Computed values

Crystal & Space group & System & Functional & Remark & Result \\
\hline
orthorhombic BaMg$_{2}$InGa & No. 42 & - & hybrid DFT (HSE06) & - & average volume per atom 28 Å³ per atom \\
trigonal Cs$_{3}$NaMoWO$_{8}$ & No. 156 & - & r²SCAN+D3(BJ)-ATM & - & relative permittivity ε$_{r}$ (electronic contribution, averaged over directions) 2.723; long-wavelength index of refraction (isotropic average) 1.650; birefringence n$_{∥}$ − n$_{⊥}$ relative to the optic axis 0.032 \\
trigonal WTiSi$_{3}$C$_{5}$ & No. 156 & -2.4% uniaxial strain along [11-20] & PBEsol+SOC & doubtful: the cells may differ in a second way, such as a distortion that only some of them made, so their differences needn't come from the stated change & density of states within about 0.2 eV of the Fermi energy 0.245 states/eV per atom \\
Ba2HFI2 & P-4m2 & +0.8% uniaxial strain along [110] & DFT (r2SCAN) & - & calculated energy gap 4.1 eV \\